Simulation summary

reaction MoH2Cp2* + O* → MoH2(Cp)* + cyclo[CH(O)CHCHCHCH]* on Mo(110) precovered with 6.8 O per nm², 1.75 nm² surface supercell by r2SCAN+rVV10//rev-vdW-DF2 (remark: the same calculation in rev-vdW-DF2 missed its lab check on clean surfaces' barriers; an adsorbate's ring lies on the surface, and has nearly left its metal; the barrier may be far too high, as the path may not begin at the reactant's lowest pose; the barrier may be too low, as DFT didn't follow the whole path; DFT didn't follow the whole path) → activation barrier from the separately adsorbed reactants 1.83 eV
the reaction Ni(CH2CHCH2)2* + O* → Ni(CH2CHCH2)* + CH2CHCH2O* on Ni(111) by RPBE//rev-vdW-DF2 (remark: the saddle is only one stage's, and another may be higher; DFT didn't follow the whole path) → activation barrier from the separately adsorbed reactants 1.08 eV
the reaction Rh(EtCp)(chd)* + O* → Rh(cyclo[C(CHCH3)CHCHCHCH])(chd)* + OH* on Rh(111) precovered with 7.6 O per nm², 1.57 nm² cell, chd: 1,3-cyclohexadiene by r2SCAN+rVV10//rev-vdW-DF2 (remark: the same calculation in rev-vdW-DF2 missed its lab check on clean surfaces' barriers; the energy of spin polarization is rev-vdW-DF2's; the layer rearranges into a lower form than its reference; includes a transfer of charge that depends on the cell, and is probably overstated; the layer has a lower arrangement that the search missed; the search may have missed a lower arrangement of the layer; the slab's lower magnetic state isn't used) → activation barrier from the separately adsorbed reactants 1.00 eV
the reaction ZrBr4* + H* → ZrBr3* + HBr* on Al-terminated D023-ZrAl3(110) by optB88-vdW//rev-vdW-DF2 (remark: the same calculation in rev-vdW-DF2 missed its lab check; the path's real top is probably higher; only an estimate, as no saddle converged) → activation barrier from the separately adsorbed reactants 2.33 eV
*NH3 + *F → *NH2 + *HF on the mixed Co/Si-terminated CoSi2(110) surface by r2SCAN+rVV10//rev-vdW-DF2 (remark: the same calculation in rev-vdW-DF2 missed its lab check) → activation barrier from the separately adsorbed reactants 1.49 eV
reaction Ni(acac)* + H* → Ni* + Hacac* on Ni/Si-terminated NiSi(010) (axes b < a < c), Hacac: acetylacetone (enol), acac: acetylacetonate by RPBE//rev-vdW-DF2 (remark: the saddle is only one stage's, and another may be higher; DFT didn't follow the whole path) → activation barrier from the separately adsorbed reactants 0.96 eV
ALD surface step N2H4* + F* → NH2NH* + HF* on Ir(211) with 12.8 nm⁻² of preadsorbed F, 1.09 nm² surface supercell by RPBE//rev-vdW-DF2 (remark: the layer rearranges into a higher form than its reference, and a lower one may exist) → activation barrier from the separately adsorbed reactants 1.58 eV
the reaction Ru(dmbd)(CO)3* + O* → Ru(CO)3* + CH3C(CH2)C(CH3)CH2O* on Ru(10-15), dmbd: 2,3-dimethylbutadiene by optB88-vdW//rev-vdW-DF2 (remark: the same calculation in rev-vdW-DF2 missed its lab check; the barrier may be far too high, as the path may not begin at the reactant's lowest pose) → activation barrier from the separately adsorbed reactants 1.88 eV
the reaction Sc(Me-amd)3* + H* → Sc(Me-amd)2* + HMe-amd* on Sc/Si-terminated ScSi(010) (axes c < a < b), HMe-amd: N,N'-dimethylacetamidine, Me-amd: N,N'-dimethylacetamidinate by optB88-vdW//rev-vdW-DF2 (remark: the same calculation in rev-vdW-DF2 missed its lab check; the saddle is only one stage's, and another may be higher; DFT didn't follow the whole path) → activation barrier from the separately adsorbed reactants 1.64 eV
step Ta(CH3)3Cl2* + H* → Ta(CH3)3Cl* + HCl* on Al-terminated Al3Ta(110) at a pre-existing H coverage of 17.2 per nm², 1.4 nm² surface supercell by rev-vdW-DF2 (remark: this method missed its lab check on clean surfaces' barriers; the surface itself rearranges; the layer rearranges into a higher form than its reference, and a lower one may exist; the barrier may be too high, as the path starts above the reactants' lowest state; the search may have missed a lower arrangement of the layer; may include a further rebuilding of the surface; the path's real top is probably higher; a lower path may have been missed; only an estimate, as no saddle converged) → activation barrier from the separately adsorbed reactants 3.29 eV
the reaction Si3H8* + Cl* → SiH3SiH2SiH2* + HCl* on Si-terminated tetragonal MoSi2(112) precovered with 8.1 Cl per nm², 1.24 nm² cell by RPBE//rev-vdW-DF2 (remark: the surface itself rearranges; the layer has a lower arrangement that the search missed; the barrier may be too high, as the path starts above the reactants' lowest state; the layer rearranges into a higher form than its reference, and a lower one may exist; may include a further rebuilding of the surface) → activation barrier from the separately adsorbed reactants 2.63 eV
reaction Ti(N(CH3)2)2Cl2* + Si* → Ti(N(CH3)2)2Cl* + SiCl* on Si/Ti-terminated C54-TiSi2(131) (axes a < b < c) by r2SCAN+rVV10//rev-vdW-DF2 (remark: the same calculation in rev-vdW-DF2 missed its lab check; the saddle has no imaginary mode on a rigid slab; the barrier may be too low, as DFT didn't follow the whole path) → activation barrier from the separately adsorbed reactants 1.44 eV
conversion of adsorbed Al(CH3)3 and adsorbed RuF5 into adsorbed Al(CH3)3F and adsorbed RuF4 on Al/Ru-terminated RuAl(110) by RPBE//rev-vdW-DF2 (remark: only an estimate, as no saddle converged) → activation barrier from the separately adsorbed reactants 1.02 eV
the reaction Al(CH3)2Cl* + Ti(CH3)Cl3* → Al(CH3)2Cl2* + Ti(CH3)Cl2* on Al-terminated Al3Ti(110) by optB88-vdW//rev-vdW-DF2 (remark: the same calculation in rev-vdW-DF2 missed its lab check; an adsorbate has partly split; further bonds break past the saddle) → activation barrier from the separately adsorbed reactants 0.70 eV
reaction RhCl3* + H* → RhCl2* + HCl* on Si-terminated MnP-type RhSi(011) (axes b < a < c) precovered with 15.2 H per nm², 1.58 nm² surface supercell by rev-vdW-DF2 (remark: this method missed its lab check on clean surfaces' barriers; an adsorbed state may be short-lived; the barrier may be too low, as DFT didn't follow the whole path; a lower path may have been missed) → activation barrier from the separately adsorbed reactants 1.22 eV
the reaction W(CH3)6* + H* → W(CH3)5* + CH4* on Si-terminated tetragonal WSi2(112) precovered with 7.2 H per nm², 1.24 nm² cell by r2SCAN+rVV10//rev-vdW-DF2 (remark: the same calculation in rev-vdW-DF2 missed its lab check on clean surfaces' barriers; the layer rearranges into a higher form than its reference, and a lower one may exist) → activation barrier from the separately adsorbed reactants 0.51 eV
surface reaction CH3NC(CH3)NC(ads) + O(ads) → CH2NC(CH3)NC(ads) + OH(ads) on Co(0001) by rev-vdW-DF2 (remark: this method missed its lab check) → activation barrier from the separately adsorbed reactants 1.32 eV
reaction H2O* + O* → 2 OH* on Ru/Si-terminated CsCl-type RuSi(110) precovered with 14.4 Si per nm², 0.97 nm² surface supercell by RPBE//rev-vdW-DF2 (remark: the surface itself rearranges) → activation barrier from the separately adsorbed reactants 0.62 eV
*HfNBr3 + *H → *HfNBr2 + *HBr on the mixed Hf/N-terminated HfN(100) surface by RPBE//rev-vdW-DF2 (remark: freeing the products takes more than this barrier; a much lower path may exist; the path's real top is probably higher; only an estimate, as no saddle converged; a reactant or product has no intact minimum) → activation barrier from the separately adsorbed reactants 2.81 eV
surface reaction SiH4* + F* → SiH3* + HF* on the Si-terminated Mo5Si3(110) surface by optB88-vdW//rev-vdW-DF2 (remark: the same calculation in rev-vdW-DF2 missed its lab check; only an estimate, as no saddle converged) → activation barrier from the separately adsorbed reactants 1.43 eV
TiCl4 + Si → TiCl3 + SiCl (all species adsorbed on Si/Ti-terminated Ti5Si3(0001)) by optB88-vdW//rev-vdW-DF2 (remark: the same calculation in rev-vdW-DF2 missed its lab check; the program warned about an electronic state; only an estimate, as no saddle converged) → activation barrier from the separately adsorbed reactants 0.67 eV
the reaction MoI4* + H* → MoI3* + HI* on Si-terminated Mo3Si(110) precovered with 14.8 H per nm², 1.35 nm² cell by optB88-vdW//rev-vdW-DF2 (remark: the same calculation in rev-vdW-DF2 missed its lab check on clean surfaces' barriers; the layer rearranges into a higher form than its reference, and a lower one may exist; an adsorbed state may be short-lived; the barrier may be far too high, as the path may not begin at the reactant's lowest pose; only an estimate, as no saddle converged) → activation barrier from the separately adsorbed reactants 2.54 eV
reaction Cu(dmap)* + H* → Cu* + Hdmap* on Al/Cu-terminated η2-CuAl(001) (axes b < c < a), Hdmap: 1-dimethylamino-2-propanol, dmap: 1-dimethylamino-2-propoxide by optB88-vdW//rev-vdW-DF2 (remark: the same calculation in rev-vdW-DF2 missed its lab check; the saddle is only one stage's, and another may be higher; DFT didn't follow the whole path) → activation barrier from the separately adsorbed reactants 2.15 eV
the reaction Ti(CH3)2Cp2* + H* → Ti(CH3)2(Cp)* + CpH* on Si-terminated TiSi(210) (axes b < c < a) by optB88-vdW//rev-vdW-DF2 (remark: the same calculation in rev-vdW-DF2 missed its lab check; the path may rise further; only an estimate, as no saddle converged) → activation barrier from the separately adsorbed reactants 1.35 eV